Calculated properties

r2SCAN meta-GGA gives Rh3S4 (Fd-3m, #227) a mean Bader charge (Rh) of 0.52 e and a mean Bader charge (S) of -0.39 e. r2SCAN+rVV10 predicts that C18H30N8NiO10 (P-1, #2) has a formation energy of -0.4 eV/atom.